| crystal | space group | system | theory | remark | surface energy γ [J/m²] |
|---|---|---|---|---|---|
| Ca4FeO5 | I4/m | (100) surface, 14.7 Å film | MS-B86bl | doubtful: it includes the strain energy of another functional's geometry | 0.51 |
| hexagonal Hf4AlC2Se(11-20) slab | P-6m2, #187 | t_film = 6.6 Å | HISS | doubtful: it includes the strain energy of another functional's geometry | 2.38 |
| hexagonal CmCl3(10-10) slab | P63/m, #176 | t_film = 19.1 Å | r2SCAN | - | 0.15 |
| tetragonal Nb-Pd compound Nb3Pd2(101) slab | I4/mmm, #139 | t_film = 5.5 Å | HISS | doubtful: it includes the strain energy of another functional's geometry | 2.35 |
| tetragonal Rh-Pd compound RhPd3(100) slab | I4/mmm, #139 | t_film = 5.8 Å | r2SCAN | doubtful: it includes the strain energy of another functional's geometry | 1.90 |
| tetragonal Cr-Ru-Al compound CrRu5Al4(110) slab | P4/mmm, #123 | t_film = 8.4 Å | AM05 | doubtful: it includes the strain energy of another functional's geometry | 2.78 |
| orthorhombic V5Ge (vanadium germanide) | Cmmm, #65 | (010) face, t_film = 6.1 Å | r2SCAN | - | 3.26 |
| monoclinic BaVAs2O8(100) slab | C2/m, #12 | t_film = 8.2 Å | HSE06 | doubtful: it includes the strain energy of another functional's geometry | 0.95 |
| orthorhombic MnFeB2 (manganese iron boride) | Amm2, #38 | (010) face, t_film = 7.2 Å | HISS | doubtful: it includes the strain energy of another functional's geometry | 2.80 |
| tetragonal Mg-Pt-Pd compound MgPt5Pd2(100) slab | I4/mmm, #139 | t_film = 5.8 Å | HSE06 | doubtful: it includes the strain energy of another functional's geometry | 1.95 |
| tetragonal Nb-Sn compound NbSn2(001) slab | I4/mmm, #139 | t_film = 18.5 Å | PET-OMat-S (machine-learned potential) | - | 0.82 |
| cubic Rh-Ni-Sn compound Rh2NiSn(110) slab | Fm-3m, #225 | t_film = 8.6 Å | LDA | doubtful: it includes the strain energy of another functional's geometry | 1.90 |
| monoclinic Co3In2O8 (cobalt indium oxide) | C2/m, #12 | (110) face, t_film = 14.8 Å | r²SCAN+rVV10 | doubtful: it includes the strain energy of another functional's geometry | 1.64 |
| tetragonal Hf3ZrC4 (hafnium zirconium carbide) | P4/mmm, #123 | (110) face, t_film = 4.6 Å | PBEsol | - | 2.03 |
| orthorhombic Ti-Co compound TiCo(010) slab | Pnma, #62 | t_film = 6.1 Å | PBEsol | - | 2.58 |
| cubic Mg-Ag-Sn compound MgAgSn(110) slab | F-43m, #216 | t_film = 18.2 Å | r2SCAN | - | 0.83 |